r2SCAN run on O_i in a melt-quenched a-InGaZnO4 model, dT/dt = -270 K/ps during the quench, site hosting a peroxide anion at net defect charge 0, cation–O distances 1.95 Å (Ga) and 2.02 Å (Zn) for one atom, 1.95 Å (Zn) and 2.15 Å (In) for the other (remark: a learned potential made the glass; not checked against measurements, and a related check on crystals missed; the RPA puts such levels lower in energy; one site in one model) finished: (2-/0) CTL below the CBM = 0.87 eV